{"formula": "Mg3CdTe4", "sg": "P-43m", "case": "Br on Te's site, an ordered alloy", "xc": "DD-RSH-CAM", "nearest-neighbour Br–Mg distance, charge state -1 [Å]": 2.57, "off-centre displacement of the Br atom at charge -1 [Å]": 0.87}